Simulation summary

compound; space group; method; remark; top zone-centre optical mode [cm^-1]
Hf2Zr2N3; R3m; PET-MAD-S 1.6 (machine-learned potential); without LO-TO splitting; 549
VGe2Sb; R3m, #160; LDA; without LO-TO splitting; 264
ScNbInC; P63mc; SevenNet-0 (machine-learned potential); without LO-TO splitting; 523
PtPdSi2; P21/m; PET-OMat-S (machine-learned potential); without LO-TO splitting; 386